{"compound": "K3La2AcS6", "space_group": "C2/m", "method": "hybrid DFT (HSE06)", "computed band gap [eV]": 3.58}
{"compound": "PrP5", "space_group": "P21/m", "method": "r2SCAN shifted to the HSE06 gap", "refractive index at long wavelengths": 3.24, "electronic permittivity": 10.5, "refractive index at 589 nm": 3.68, "birefringence at long wavelengths": 0.167, "birefringence at 589 nm": 0.330, "onset of direct absorption at 1 per μm [eV]": 1.46}
{"compound": "RuIn2", "space_group": "P4/mmm", "method": "DFT (r2SCAN)", "volume [Å³ per atom]": 21.1}
{"compound": "CsPaUO6", "space_group": "Imma", "method": "DFT (r2SCAN)", "electron density of states mass [m_e]": 19, "effective density of conduction states at 300 K [per cm³]": 2.1e+21, "distance to the next conduction band [eV]": 0.00, "hole mass [m_e]": 4.8, "hole density of states mass [m_e]": 8.4, "effective density of valence states at 300 K [per cm³]": 6.1e+20}
{"compound": "Rb3HgMn2Cl9", "space_group": "P-3m1", "method": "r2SCAN+U+rVV10", "electrons per atom (filled shells, Rb 4p)": 6.0, "band centre from the valence band top (filled shells, Rb 4p) [eV]": -9.34, "electrons per atom (filled shells, Hg 5d)": 10, "band centre from the valence band top (filled shells, Hg 5d) [eV]": -5.71, "electrons per atom (filled shells, Mn 3d)": 5.2, "band centre from the valence band top (filled shells, Mn 3d) [eV]": -2.77}
{"compound": "Sc2P", "space_group": "Pnma", "method": "DFT (r2SCAN)", "states at the Fermi level per eV per atom of its element (Sc 3d)": 0.86, "states at the Fermi level per eV per atom of its element (P 3p)": 0.075}
{"compound": "AlSiPo", "space_group": "R-3m", "method": "r2SCAN+rVV10", "computed least direct gap with spin-orbit coupling [eV]": 0.78}
{"compound": "MnFeN2", "space_group": "R3m", "method": "DFT (r2SCAN)", "Curie Weiss temperature [K]": -1860}
{"compound": "Co(CH4N2S)2(SCN)2", "space_group": "P-1", "method": "r2SCAN+rVV10", "shear modulus [GPa]": 12.0, "Young's modulus [GPa]": 30.7, "Poisson ratio": 0.28, "density [g/cm³]": 2.01, "hydrostatic bulk modulus [GPa]": 20.9, "universal anisotropy index": 1.4}
{"compound": "ScCu5", "space_group": "P6/mmm", "method": "DFT (r2SCAN)", "energy of formation [eV per atom]": -0.13}
{"compound": "ZnTcF6", "space_group": "R-3", "method": "DFT (r2SCAN)", "field gradient Vzz (Zn) [×10²¹ V/m²]": -0.58, "field gradient's asymmetry (Zn)": 0.00, "quadrupole coupling size (Zn) [MHz]": 1.70, "highest NQR line (Zn) [MHz]": 0.510, "field gradient Vzz (Tc) [×10²¹ V/m²]": -0.70, "field gradient's asymmetry (Tc)": 0.00}
{"compound": "La6NiTe2", "space_group": "P-62m", "method": "r2SCAN+rVV10", "log moment slope with log volume": 6.97, "hydrostatic bulk modulus [GPa]": 46.0}
{"compound": "Sc2InAl5", "space_group": "Amm2", "method": "DFT (r2SCAN)", "electrons per atom (filled shells, Al 3p)": 2.2, "band centre from the Fermi level (filled shells, Al 3p) [eV]": -3.65}
{"compound": "Ti3CS3", "space_group": "P21/m", "method": "DFT (r2SCAN)", "electrons per atom (filled shells, Ti 3d)": 2.7, "band centre from the Fermi level (filled shells, Ti 3d) [eV]": -3.22, "electrons per atom (filled shells, C 2p)": 3.4, "band centre from the Fermi level (filled shells, C 2p) [eV]": -3.65, "electrons per atom (filled shells, S 3p)": 4.6, "band centre from the Fermi level (filled shells, S 3p) [eV]": -3.72}
{"compound": "Ba3NbAs3O", "space_group": "Pnma", "method": "r2SCAN+rVV10", "electron density of states mass [m_e]": 2.5, "effective density of conduction states at 300 K [per cm³]": 9.8e+19, "distance to the next conduction band [eV]": 0.00, "hole mass [m_e]": 0.91, "hole density of states mass [m_e]": 1.4, "effective density of valence states at 300 K [per cm³]": 4.3e+19}
{"compound": "SrNiGa", "space_group": "C2/m", "method": "DFT (r2SCAN)", "reflectance (450 nm) [%]": 51, "reflectance (550 nm) [%]": 56, "reflectance (633 nm) [%]": 56, "reflectance (650 nm) [%]": 55}
{"compound": "Rb3Ca2HgF9", "space_group": "P-3m1", "method": "hybrid DFT (HSE06)", "computed band gap [eV]": 5.70}
{"compound": "PtGe2", "space_group": "Pnnm", "method": "DFT (r2SCAN)", "remark": "metallic, and in good metals electrons carry most of the heat", "electronic thermal conductivity by Wiedemann Franz at 300 K [W/(m K)]": 27, "bulk over shear modulus": 2.07, "longitudinal sound speed [km/s]": 4.44, "transverse sound speed [km/s]": 2.41, "mean sound speed [km/s]": 2.69, "Debye temperature [K]": 307, "minimum lattice thermal conductivity [W/(m K)]": 0.76}
{"compound": "LaMg2Au4Al", "space_group": "R-3m", "method": "DFT (r2SCAN)", "interband ε2 (0.5 eV)": 88, "interband ε2 (0.75 eV)": 57, "interband ε2 (1 eV)": 31, "interband ε2 (1.25 eV)": 28, "interband ε2 (1.5 eV)": 29, "interband ε2 (2 eV)": 18}
{"compound": "PbCeN", "space_group": "P4/nmm", "method": "DFT (r2SCAN)", "states at Fermi level with spin-orbit coupling [per eV per atom]": 0.46}
{"compound": "C18H15FO", "space_group": "Pc", "method": "r2SCAN+rVV10", "bulk over shear modulus": 2.63, "longitudinal sound speed [km/s]": 3.69, "transverse sound speed [km/s]": 1.85, "mean sound speed [km/s]": 2.08, "Debye temperature [K]": 296, "minimum lattice thermal conductivity [W/(m K)]": 0.94}
{"compound": "KOsCl2F6", "space_group": "Pmmn", "method": "r2SCAN+rVV10", "energy above hull [meV/atom]": 81, "cohesive energy [eV/atom]": 3.65, "density [g/cm³]": 3.22, "formation energy with spin-orbit coupling [eV/atom]": -1.903}
{"compound": "Ce2HfGeN5", "space_group": "Cmc21", "method": "DFT (r2SCAN)", "energy of formation [eV per atom]": -1.35}
{"compound": "Cs2Mg(SO4)2·6H2O", "space_group": "P21/c", "method": "r2SCAN shifted to the HSE06 gap", "onset of direct absorption at 1 per μm [eV]": 8.11, "computed onset above band gap [eV]": 1.17, "onset of direct absorption at 10 per μm [eV]": 8.92, "direct absorption at 589 nm [per μm]": 0.00, "efficiency of an ideal solar cell 0.5 μm thick by direct absorption [%]": 0.0}